Formula & Case & Method & Remark & Result \\
\hline
amorphous InGaZnO_x (In/Ga/Zn molar ratio 4/2/3) & In atom (bonded to 5 O at 2.07 to 2.37 Å), quenched structure 4, no defects & LAK on r2SCAN geometries & such values missed their lab check, which had only other elements; a learned potential made the glass & ¹¹⁵In quadrupole coupling C_Q (eQV_zz/h) -126 MHz \\
amorphous InGaZnO_x (In/Ga/Zn molar ratio 5/1/3) & In atom (bonded to 5 O at 2.12 to 2.19 Å), quenched structure 1, no defects & DFT (r2SCAN) & such values missed their lab check, which had only other elements; a learned potential made the glass & ¹¹⁵In quadrupole coupling C_Q (eQV_zz/h) -186 MHz; asymmetry ηQ of the quadrupole coupling tensor 0.83 \\
amorphous InGaZnO_x (In/Ga/Zn molar ratio 5/1/6) & In atom (bonded to 5 O; to 6 O without the defect; 2.24 Å from the defect) at an O vacancy (charge +2; the missing O was bonded to 4 In; nearest metals In at 1.8 Å, In at 2.2 Å, In at 2.2 Å, In at 2.8 Å and In at 3.6 Å) & DFT (r2SCAN) & such values missed their lab check, which had only other elements; a learned potential made the glass; includes a lasting rearrangement of the glass & ¹¹⁵In quadrupole coupling C_Q (eQV_zz/h) -221 MHz; asymmetry ηQ of the quadrupole coupling tensor 0.64 \\
amorphous In-Ga-Zn oxide (In:Ga:Zn = 3:1:2) & In atom (bonded to 6 O; 3.87 Å from the defect) at interstitial H (charge +1; as a hydroxyl; nearest metals Zn at 2.3 Å, Ga at 2.4 Å, Zn at 2.7 Å, In at 2.8 Å and Ga at 2.9 Å) & DFT (r2SCAN) & such values missed their lab check, which had only other elements; a learned potential made the glass & ¹¹⁵In quadrupole coupling C_Q (eQV_zz/h) -225 MHz; asymmetry ηQ of the quadrupole coupling tensor 0.23 \\
amorphous InGaZnO4 of low density (5.24 g/cm³) & In atom (bonded to 5 O; 3.87 Å from the defect) at interstitial H (charge +1; as a hydroxyl; nearest metals In at 2.6 Å, Zn at 2.7 Å, Zn at 2.7 Å, Zn at 2.7 Å and Ga at 3.3 Å) & HSE06 on r2SCAN geometries & such values missed their lab check, which had only other elements; a learned potential made the glass & ¹¹⁵In quadrupole coupling C_Q (eQV_zz/h) -251 MHz \\
amorphous InGaZnO_x (In/Ga/Zn molar ratio 1/1/2) & In atom (bonded to 6 O at 2.07 to 2.33 Å), quenched structure 4, no defects & HSE06 on r2SCAN geometries & such values missed their lab check, which had only other elements; a learned potential made the glass & ¹¹⁵In quadrupole coupling C_Q (eQV_zz/h) 208 MHz \\
amorphous InGaZnO_x (In/Ga/Zn molar ratio 10/1/1) & In atom (bonded to 6 O; 3.42 Å from the defect) at an O vacancy holding one H (charge +1; as H on metal; the missing O was bonded to 4 In; nearest metals In at 2.2 Å, In at 2.2 Å, In at 2.3 Å, In at 2.3 Å and In at 3.4 Å) & HSE06 on r2SCAN geometries & such values missed their lab check, which had only other elements; a learned potential made the glass & ¹¹⁵In quadrupole coupling C_Q (eQV_zz/h) 140 MHz \\
amorphous InGaZnO_x (In/Ga/Zn molar ratio 2/1/1) & In atom (bonded to 5 O at 2.02 to 2.27 Å), quenched structure 4, no defects & HSE06 on r2SCAN geometries & such values missed their lab check, which had only other elements; a learned potential made the glass & ¹¹⁵In quadrupole coupling C_Q (eQV_zz/h) -208 MHz \\
non-crystalline In-Zn oxide of metal composition In:Zn = 1:2 & In atom (with a share of the trapped electrons; neighbours O at 2.09, 2.10, 2.17, 2.21 and 2.63 Å; nearest metal In at 2.96 Å; 2.31 Å from the defect) at an O vacancy holding one H (charge -1; as H on metal; the missing O was bonded to 4 In; nearest metals In at 1.9 Å, In at 2.2 Å, In at 2.3 Å, In at 2.7 Å and Zn at 2.9 Å) & LAK on r2SCAN geometries & such values missed their lab check, which had only other elements; a learned potential made the glass; it may ionize in a larger cell; metals trap two of the electrons, and in HSE06 such forms are almost never as stable as charge +1; the sign means little, as η is near 1 & ¹¹⁵In quadrupole coupling C_Q (eQV_zz/h) -255 MHz; asymmetry ηQ of the quadrupole coupling tensor 0.98 \\
amorphous In-Ga oxide (In:Ga = 3:1) & In atom (bonded to 6 O at 2.10 to 2.34 Å), defect-free, quenched sample 3 & HSE06 on r2SCAN geometries & such values missed their lab check, which had only other elements; a learned potential made the glass & ¹¹⁵In quadrupole coupling C_Q (eQV_zz/h) -217 MHz \\
amorphous InGaZnO_x (In/Ga/Zn molar ratio 4/1/1) & In atom (neighbours O at 2.06, 2.10, 2.10, 2.11 and 2.45 Å; nearest metal Ga at 3.01 Å; 2.39 Å from the defect) at an O vacancy (charge +2; the missing O was bonded to 3 In and 1 Ga; nearest metals In at 2.2 Å, In at 2.3 Å, In at 2.4 Å, Ga at 2.4 Å and In at 3.1 Å) & LAK on r2SCAN geometries & such values missed their lab check, which had only other elements; a learned potential made the glass & ¹¹⁵In quadrupole coupling C_Q (eQV_zz/h) 222 MHz; asymmetry ηQ of the quadrupole coupling tensor 0.47 \\
amorphous InGaZnO_x (In/Ga/Zn molar ratio 1/2/1) & In atom (neighbours O at 2.04, 2.07, 2.12, 2.15 and 2.18 Å; nearest metal In at 3.14 Å; 2.37 Å from the defect) at an O vacancy (charge +2; the missing O was bonded to 2 In and 1 Ga; nearest metals In at 2.4 Å, Ga at 2.6 Å, Ga at 2.8 Å, In at 3.0 Å and Ga at 3.2 Å) & LAK on r2SCAN geometries & such values missed their lab check, which had only other elements; a learned potential made the glass & ¹¹⁵In quadrupole coupling C_Q (eQV_zz/h) -192 MHz; asymmetry ηQ of the quadrupole coupling tensor 0.83 \\
amorphous InGaZnO_x (In/Ga/Zn molar ratio 1/3/2) & In atom (bonded to 4 O and 1 H; to 5 O without the defect; 1.83 Å from the defect) at an O vacancy holding one H (charge -1; as H on metal; the missing O was bonded to 2 In, 1 Ga and 1 Zn; nearest metals Ga at 1.8 Å, In at 1.9 Å, Zn at 2.6 Å, In at 3.0 Å and Ga at 3.6 Å) & LAK on r2SCAN geometries & such values missed their lab check, which had only other elements; a learned potential made the glass; it may ionize in a larger cell; metals trap two of the electrons, and in HSE06 such forms are almost never as stable as charge +1 & ¹¹⁵In quadrupole coupling C_Q (eQV_zz/h) 181 MHz \\
amorphous InGaZnO_x (In/Ga/Zn molar ratio 2/1/2) & In atom (bonded to 5 O; 3.70 Å from the defect) at an O vacancy holding one H (charge +1; as H on metal; the missing O was bonded to 1 In, 1 Ga and 1 Zn; nearest metals Ga at 1.8 Å, Zn at 1.9 Å, In at 2.2 Å, In at 3.5 Å and Ga at 3.5 Å) & LAK on r2SCAN geometries & such values missed their lab check, which had only other elements; a learned potential made the glass & ¹¹⁵In quadrupole coupling C_Q (eQV_zz/h) -235 MHz \\
amorphous-phase In2O3 & In atom (bonded to 6 O at 2.11 to 2.29 Å), quenched structure 1, no defects & r2SCAN with semicore states & such values missed their lab check, which had only other elements; a learned potential made the glass; the sign means little, as η is near 1 & ¹¹⁵In quadrupole coupling C_Q (eQV_zz/h) 143 MHz \\
amorphous InGaZnO_x (In/Ga/Zn molar ratio 2/2/1) & In atom (bonded to 6 O at 2.06 to 2.32 Å), quenched structure 3, no defects & r2SCAN with semicore states & such values missed their lab check, which had only other elements; a learned potential made the glass & ¹¹⁵In quadrupole coupling C_Q (eQV_zz/h) -282 MHz \\
amorphous InGaZnO_x (In/Ga/Zn molar ratio 2/1/3) & In atom (bonded to 5 O at 2.05 to 2.35 Å) (the higher in coupling of 2 such), quenched structure 2, no defects & HSE06 on r2SCAN geometries & such values missed their lab check, which had only other elements; a learned potential made the glass & ¹¹⁵In quadrupole coupling C_Q (eQV_zz/h) 296 MHz \\
non-crystalline In-Zn oxide of metal composition In:Zn = 2:1 & In atom (with a share of the trapped electrons; neighbours O at 2.05, 2.18, 2.19 and 2.30 Å; nearest metal In at 2.83 Å; 2.03 Å from the defect) at an O vacancy (charge 0; the missing O was bonded to 3 In; nearest metals In at 1.6 Å, In at 2.0 Å, In at 2.3 Å, In at 3.6 Å and In at 3.6 Å) & LAK on r2SCAN geometries & such values missed their lab check, which had only other elements; a learned potential made the glass; it may ionize in a larger cell & ¹¹⁵In quadrupole coupling C_Q (eQV_zz/h) -172 MHz; asymmetry ηQ of the quadrupole coupling tensor 0.73 \\
non-crystalline In-Ga oxide of metal composition In:Ga = 1:1 & In atom (bonded to 5 O; 3.72 Å from the defect) at an O vacancy holding one H (charge -1; as H on metal; the missing O was bonded to 1 In and 2 Ga; nearest metals In at 1.5 Å, Ga at 1.7 Å, Ga at 2.7 Å, Ga at 3.5 Å and In at 3.7 Å) & DFT (r2SCAN) & such values missed their lab check, which had only other elements; a learned potential made the glass; metals trap two of the electrons, and in HSE06 such forms are almost never as stable as charge +1 & ¹¹⁵In quadrupole coupling C_Q (eQV_zz/h) 150 MHz; asymmetry ηQ of the quadrupole coupling tensor 0.54 \\
amorphous In-Ga-Zn oxide (In:Ga:Zn = 3:2:1) & In atom (with a share of the trapped electrons; neighbours O at 2.13, 2.16, 2.16, 2.29 and 2.30 Å; nearest metal Zn at 2.89 Å; 2.92 Å from the defect) at an O vacancy holding one H (charge -1; as H on metal; the missing O was bonded to 2 In and 2 Ga; nearest metals In at 2.0 Å, In at 2.3 Å, Ga at 2.3 Å, Ga at 2.3 Å and In at 2.9 Å) & DFT (r2SCAN) & such values missed their lab check, which had only other elements; a learned potential made the glass; it may ionize in a larger cell; metals trap two of the electrons, and in HSE06 such forms are almost never as stable as charge +1; the sign means little, as η is near 1 & ¹¹⁵In quadrupole coupling C_Q (eQV_zz/h) -134 MHz; asymmetry ηQ of the quadrupole coupling tensor 0.90 \\
amorphous InGaZnO_x (In/Ga/Zn molar ratio 1/1/4) & In atom (with a share of the trapped electrons; neighbours O at 2.17, 2.17 and 2.43 Å; nearest metal Zn at 2.70 Å; 1.08 Å from the defect) at an O vacancy (charge 0; the missing O was bonded to 1 In, 1 Ga and 1 Zn; nearest metals In at 1.1 Å, Zn at 1.8 Å, Ga at 2.9 Å, Zn at 3.1 Å and Zn at 3.3 Å) & DFT (r2SCAN) & such values missed their lab check, which had only other elements; a learned potential made the glass & ¹¹⁵In quadrupole coupling C_Q (eQV_zz/h) -367 MHz; asymmetry ηQ of the quadrupole coupling tensor 0.88 \\
non-crystalline In-Zn oxide of metal composition In:Zn = 5:1 & In atom (bonded to 5 O; 3.72 Å from the defect) at an O vacancy (charge +2; the missing O was bonded to 1 In and 2 Zn; nearest metals In at 2.4 Å, Zn at 2.4 Å, Zn at 2.7 Å, In at 3.6 Å and In at 3.7 Å) & DFT (r2SCAN) & such values missed their lab check, which had only other elements; a learned potential made the glass & ¹¹⁵In quadrupole coupling C_Q (eQV_zz/h) 228 MHz; asymmetry ηQ of the quadrupole coupling tensor 0.43 \\
non-crystalline In-Ga oxide of metal composition In:Ga = 2:1 & In atom (bonded to 7 O at 2.07 to 2.46 Å), quenched structure 2, no defects & DFT (r2SCAN) & such values missed their lab check, which had only other elements; a learned potential made the glass & ¹¹⁵In quadrupole coupling C_Q (eQV_zz/h) -289 MHz; asymmetry ηQ of the quadrupole coupling tensor 0.36 \\
amorphous InGaZnO_x (In/Ga/Zn molar ratio 3/1/1) & In atom (bonded to 5 O at 2.10 to 2.24 Å), quenched structure 4, no defects & LAK on r2SCAN geometries & such values missed their lab check, which had only other elements; a learned potential made the glass & ¹¹⁵In quadrupole coupling C_Q (eQV_zz/h) 166 MHz \\